Calculated properties

compound & case & functional & remark & energy of the same dissociation (from the separated reactants to its lowest product found, which may be bonded otherwise than in the equation) [eV] \\
\hline
fluorinated bixbyite Y2O3(111), with 9.3 F per nm² & etch step *YF3 + HF(g) → *YF3-F + H (on 1 O), where F is shared with Y (HF splitting its H-F bond), 1.94 nm² cell & RPBE//r2SCAN+rVV10 & not checked against measurements; an adsorbed atom ends beneath the surface; the surface has many forms, and lower ones may exist & -0.17 \\
Ir(111) at zero adsorbate coverage & etch step HBr(g) → Br (on 3 Ir) + H (on 1 Ir) (HBr breaking its H-Br bond), surface area of 1.02 nm² per cell & r2SCAN+rVV10 & not checked against measurements & -1.98 \\